First-principles data

With r2SCAN+U, we obtain for CrNbF6 (P4/mmm) a magnetic moment of 0.2 Bohr magnetons per atom. With r2SCAN, we obtain for rhombohedral CrO2H (#166) a magnetic moment of 0.0 Bohr magnetons per atom.